Simulation summary

Calculations on a top Ti atom (originally bonded to 5 O) carrying 2 tfac (the surface has 2 H on its O atoms; tfac = trifluoroacetylacetonate) on bare anatase TiO2 (101) slab (1.55 nm² cell) with r2SCAN+rVV10 (remark: a state may be metastable) yield an atomic charge of Ti from Bader analysis of 2.35 e, an overall QTAIM (Bader) charge of the ligands of -1.29 e, a displacement of the Ti atom away from the surface of 1.58 Å, a bond length from the Ti atom to its nearest bonded surface atom of 1.77 Å and a number of bonds anchoring the titanium atom to the surface that remain of 3.